{"formula": "+1.8% strained Os(0001) at 10000 Pa and 230 °C", "xc": "VASP (RPBE)", "remark": "counted from water less hydrogen", "energy of adsorbed O [eV]": -0.06}